At the PET-OMat-S (machine-learned potential) level, NiZnGe2 [P-3m1, No. 164] shows a lowest q = 0 optical phonon frequency ν_opt (minus sign if imaginary) of 90.55 cm⁻¹.
At the r2SCAN level, manganese monotelluride [P6_3/mmc, No. 194] (biaxially strained by -1% in the (0001) plane) shows a magnetization M of 0.00 Bohr magnetons per atom.